Simulation summary

Compound  Space group  Theory  Result
LaNpF6  Amm2  r²SCAN+U  distance between the nearest lanthanum and fluorine atoms 2.39 Å; distance between the nearest neptunium and fluorine atoms 2.39 Å
HfNbMo  Amm2, #38  DFT-r2SCAN  enthalpy of formation -0.07 eV/atom
Ta<sub>5</sub>Al<sub>2</sub>Sn  Fmmm, #69  DFT-r2SCAN  interband contribution to ε<sub>2</sub> at 0.5 eV 67; interband contribution to ε<sub>2</sub> at 0.75 eV 33; interband contribution to ε<sub>2</sub> at 1 eV 29; interband contribution to ε<sub>2</sub> at 1.25 eV 29; interband contribution to ε<sub>2</sub> at 1.5 eV 25; interband contribution to ε<sub>2</sub> at 2 eV 22
MnSc<sub>2</sub>TiO<sub>6</sub>  P2<sub>1</sub>/c, #14  r²SCAN+U  θ<sub>CW</sub> -11 K